Simulation summary

Within ωB97X-D3(BJ), the gas-phase reaction Si(CH3)3(OCH3) + Si(NH2)(OSiH3)3 → Si(CH3)3(NHSi(OSiH3)3) + CH3OH (second reactant: a molecular model of an amino group on oxide; surface modeled: silicon oxynitride) is found to have a r(Si–O) of the reacting bond in the first reactant of 1.66 Å, a Mayer bond order of the reacting Si-O bond in the first reactant of 1.12, a Si partial charge in the first reactant (Hirshfeld scheme) of 0.43 e, a second reactant's reacting H–N bond length of 1.01 Å and a Mayer bond order (MBO) of the reactive H–N bond in the second reactant of 0.93.